DFT results

Task: estimate the OFR2 result for chalcopyrite-type ZnGeP2.
Answer: computed band-gap energy 1.3 eV
In the lab, it shows a band gap of 2.2 eV (chalcopyrite, 0 K, direct).

Q: What does PBEsol-1/2 give for Cs3Bi2I6Cl3 in P-3m1 (cell and ions relaxed in r2SCAN+rVV10)?
A: The computed band-gap energy is 2.6 eV.
In experiments on it, the optical gap is 2.07 eV.